DFT results

1. amorphous phase of InGaZnO₄ (3 K/ps quench), Ga atom (bonded to 4 O at 1.83 to 1.86 Å) (the lower in coupling of 2 such), defect-free, quenched sample 7: LAK on r2SCAN geometries (remark: such values missed their lab check; a learned potential made the glass) C_Q(⁷¹Ga) -14.8 MHz